DFT results

GaAs/AlxGa1−xAs (x = 0.375) interface, (001) orientation, at the in-plane lattice constant of AlAs by HSE06 + SOC -> Ec(Al0.375Ga0.625As) - Ec(GaAs) 0.292 eV, Ev(GaAs) - Ev(Al0.375Ga0.625As) 0.223 eV, theoretical Eg(GaAs) 1.271 eV, theoretical Eg(Al0.375Ga0.625As) 1.786 eV